HSE06 gives Ni5SiAs (space group P4/mmm) (+1% [001] uniaxial strain, lateral dimensions fixed) (remark: without LO-TO splitting) a maximum zone-center phonon frequency (no LO-TO splitting) of 319 cm^-1.
HSE06 predicts that In2Ir2B (space group Immm) (pressure: 4.5 GPa) (remark: without LO-TO splitting) has a maximum zone-center phonon frequency (no LO-TO splitting) of 643 cm^-1.
r2SCAN gives Pb3GeS4 (space group Amm2) (fixed Pb3SnS4 cell) (remark: without LO-TO splitting) a maximum zone-center phonon frequency (no LO-TO splitting) of 311 cm^-1.
MACE-MPA-0 (machine-learned potential) predicts that FeEu2H6 (space group Fm-3m) (-1% biaxial strain parallel to (001)) (remark: without LO-TO splitting) has a maximum zone-center phonon frequency (no LO-TO splitting) of 1625 cm^-1.
PBEsol predicts that HgGa3Ti4 (space group I4/mmm) (remark: without LO-TO splitting) has a maximum zone-center phonon frequency (no LO-TO splitting) of 307 cm^-1.
PBEsol predicts that BaZn2GeGa (space group I4mm) (remark: without LO-TO splitting) has a maximum zone-center phonon frequency (no LO-TO splitting) of 187 cm^-1.
LDA gives Te4Sb3AsCl4 (space group Cm) (-3% biaxial strain in the (001) plane) (remark: without LO-TO splitting) a maximum zone-center phonon frequency (no LO-TO splitting) of 217 cm^-1.
PET-OMat-S (machine-learned potential) predicts that Ti2Zr2GeSi (space group P4mm) (+2% biaxial strain parallel to (001)) (remark: without LO-TO splitting) has a maximum zone-center phonon frequency (no LO-TO splitting) of 323 cm^-1.
PET-OMAD-S (machine-learned potential) gives AuCs4Br3 (space group Cmmm) (remark: without LO-TO splitting) a maximum zone-center phonon frequency (no LO-TO splitting) of 79 cm^-1.
MACE-MPA-0 (machine-learned potential) predicts that Zn2Hg2BeSe5 (space group I-4m2) (remark: without LO-TO splitting) has a maximum zone-center phonon frequency (no LO-TO splitting) of 474 cm^-1.
r2SCAN gives ZnCuIrSr (space group R3m) (remark: without LO-TO splitting) a maximum zone-center phonon frequency (no LO-TO splitting) of 239 cm^-1.
PET-OMat-S (machine-learned potential) predicts that Sn2AuPd2 (space group P3m1) (pressure: 3 GPa) (remark: without LO-TO splitting) has a maximum zone-center phonon frequency (no LO-TO splitting) of 204 cm^-1.
r2SCAN predicts that Zn4Mg3O7 (space group R3m) (+3% biaxial strain parallel to (0001)) (remark: without LO-TO splitting) has a maximum zone-center phonon frequency (no LO-TO splitting) of 646 cm^-1.
HISS gives CuRhZrSc (space group F-43m) (remark: without LO-TO splitting) a maximum zone-center phonon frequency (no LO-TO splitting) of 242 cm^-1.
PBEsol predicts that ditungsten nitride (space group P6_3/mmc) (+1.5% biaxial strain parallel to (10-10)) (remark: without LO-TO splitting) has a maximum zone-center phonon frequency (no LO-TO splitting) of 553 cm^-1.
r2SCAN gives Nb6C2ON3 (space group Cm) (remark: without LO-TO splitting) a maximum zone-center phonon frequency (no LO-TO splitting) of 717 cm^-1.
rVV10 gives BiScSeTe2 (space group R-3m) (remark: without LO-TO splitting) a maximum zone-center phonon frequency (no LO-TO splitting) of 224 cm^-1.
HSE06 gives AuAgCs6O2 (space group P-6m2) (remark: without LO-TO splitting) a maximum zone-center phonon frequency (no LO-TO splitting) of 309 cm^-1.
PBEsol gives SrAl2SiSn (space group P3m1) (remark: without LO-TO splitting) a maximum zone-center phonon frequency (no LO-TO splitting) of 324 cm^-1.
r2SCAN predicts that In2H2I3Br (space group Fmm2) (remark: without LO-TO splitting) has a maximum zone-center phonon frequency (no LO-TO splitting) of 1436 cm^-1.
HSE06+D3(BJ) gives Bi2S2Te (space group C2/m) (under uniaxial strain of +1.5% in the [100] direction) (remark: without LO-TO splitting) a maximum zone-center phonon frequency (no LO-TO splitting) of 254 cm^-1.
MACE-MPA-0 (machine-learned potential) gives In3Al2P3As2 (space group Imm2) (on the lattice of In3Ga2P3As2) (remark: without LO-TO splitting) a maximum zone-center phonon frequency (no LO-TO splitting) of 386 cm^-1.
PBEsol gives ordered Mg0.5Zn0.5S (space group Pmc2_1) (remark: without LO-TO splitting) a maximum zone-center phonon frequency (no LO-TO splitting) of 351 cm^-1.
r2SCAN gives Cs2SnHgCl6 (space group R-3) (remark: without LO-TO splitting) a maximum zone-center phonon frequency (no LO-TO splitting) of 231 cm^-1.
PBEsol gives Mo5Ta (space group C2/m) (remark: without LO-TO splitting) a maximum zone-center phonon frequency (no LO-TO splitting) of 263 cm^-1.
PBEsol predicts that lead metastannate (space group R-3c) (remark: without LO-TO splitting) has a maximum zone-center phonon frequency (no LO-TO splitting) of 715 cm^-1.
r2SCAN gives ScAl5N6 (space group P3m1) (remark: without LO-TO splitting) a maximum zone-center phonon frequency (no LO-TO splitting) of 861 cm^-1.
PET-OMAD-S (machine-learned potential) predicts that PtGe4S2Se3 (space group R3m) (remark: without LO-TO splitting) has a maximum zone-center phonon frequency (no LO-TO splitting) of 228 cm^-1.
r2SCAN gives RuMn4Ta (space group F-43m) (-2% biaxial strain parallel to (111)) (remark: without LO-TO splitting) a maximum zone-center phonon frequency (no LO-TO splitting) of 310 cm^-1.
HSE06 predicts that GaAuNi2 (space group P4/mmm) (-2.4% biaxial strain parallel to (001)) (remark: without LO-TO splitting) has a maximum zone-center phonon frequency (no LO-TO splitting) of 247 cm^-1.
rev-vdW-DF2 gives AlSiTe (space group R-3m) (+3% [1-100]/[0001] shear strain) (remark: without LO-TO splitting) a maximum zone-center phonon frequency (no LO-TO splitting) of 473 cm^-1.
HISS gives GaRhRuZr (space group F-43m) (remark: without LO-TO splitting) a maximum zone-center phonon frequency (no LO-TO splitting) of 237 cm^-1.